titanium aluminide (TiAl) (space group P4/mmm), freestanding 1.39-nm-thick (111)-oriented thin film, 6 atomic layers thick, indices refer to the four-atom unit cell by RPBE on rescaled r²SCAN geometries (remark: a lower magnetic state may have been missed) → largest atomic magnetic moment 0.90 μB, lowest atomic magnetic moment (negative if opposed to the largest) -0.09 μB, net sum of the atomic magnetic moments (per 12-atom cell) 1.96 μB
boron arsenide (BAs) (space group F-43m), cleavage along the (111) plane, fracture surfaces ending in B and As layers respectively, originally 2.07 Å apart by r2SCAN meta-GGA → largest atomic magnetic moment (at a rigid opening of 1.4 Å) 0.21 μB, largest atomic magnetic moment (at a rigid opening of 1.9 Å) 0.27 μB, largest atomic magnetic moment (at a rigid opening of 2.6 Å) 0.32 μB, largest atomic magnetic moment (at a rigid opening of 3.6 Å) 0.33 μB